DFT (r2SCAN) predicts that LiCeSn2 in Cmcm has an average net Bader charge per Li atom of 0.83 e, an average net Bader charge per Ce atom of 1.41 e and an average net Bader charge per Sn atom of -1.12 e.
r²SCAN+rVV10 gives AgTlCsCl<sub>4</sub> in Cmcm a V<sub>zz</sub>(Cs) of -0.72 ×10²¹ V/m², an EFG asymmetry parameter η at the Cs site of 0.00, a magnitude of e²qQ/h at the Cs site of 0.060 MHz, a position of the highest-frequency peak in the cesium NQR spectrum of 0.013 MHz, a V<sub>zz</sub>(Tl) of -3.73 ×10²¹ V/m² and an EFG asymmetry parameter η at the Tl site of 0.19.
DFT (r2SCAN) predicts that BaPt2Ga3 in Cmcm has an average net Bader charge per Ba atom of 1.21 e, an average net Bader charge per Pt atom of -1.07 e and an average net Bader charge per Ga atom of 0.31 e.
r²SCAN+rVV10 gives C<sub>13</sub>H<sub>11</sub>N<sub>3</sub>O<sub>7</sub> in P2<sub>1</sub> a splitting of the top two valence bands of 0.05 eV.